At the r2SCAN level, substitutional Nb on the Zr site in amorphous Cu50Zr50 (mean over sites) (remark: this method missed its lab check; a learned potential made the glass; only 1 site gave a value; sites were chosen for an easy hop of the host's atom) shows a Q − Q_self for the vacancy hop, with Zr as the self-diffusing atom (barrier difference less binding) of 0.59 eV.